We ran r2SCAN+rVV10 on a top Co atom (originally bonded to 5 Cl) carrying 1 TMEDA (TMEDA = tetramethylethylenediamine) on CoCl2(10-14) (1.49 nm² cell) and found that its Bader charge q of the cobalt atom is 1.23 e, its total Bader charge of the ligands is 0.20 e, its outward shift of the Co atom is 0.40 Å, its minimum Co-surface bond length is 2.37 Å and its residual coordination number of the Co atom to the surface is 5.

When interstitial Co in tetragonal lead(II) titanate (P4mm) is calculated with r2SCAN, the Q_Bader(Co), q = +3 is 1.35 e, the Q_Bader(Co), q = +2 is 1.07 e and the Q_Bader(Co), q = +1 is 0.78 e.

When interstitial Co in MgO (magnesium monoxide) (Fm-3m) is calculated with r2SCAN, the Q_Bader(Co), q = +3 is 1.21 e, the Q_Bader(Co), q = +2 is 0.91 e, the Q_Bader(Co), q = +1 is 0.41 e, the Q_Bader(Co), q = 0 is -0.20 e and the Q_Bader(Co), q = -1 is -0.79 e.

We ran r2SCAN on interstitial Co in B20 ruthenium monosilicide and found that its Q_Bader(Co), q = +1 is -1.25 e and its Q_Bader(Co), q = -1 is -1.42 e.

When interstitial Co in wurtzite cadmium monosulfide is calculated with r2SCAN+rVV10, the Q_Bader(Co), q = +2 is 0.88 e and the Q_Bader(Co), q = +1 is 0.56 e.

We ran r2SCAN on interstitial Co in zinc-blende ZnSe (F-43m) and found that its Q_Bader(Co), q = +2 is 0.78 e and its Q_Bader(Co), q = +1 is 0.53 e.

When interstitial Co in c-boron monophosphide is calculated with r2SCAN, the Q_Bader(Co), q = +1 is 0.47 e, the Q_Bader(Co), q = 0 is 0.28 e and the Q_Bader(Co), q = -1 is 0.12 e.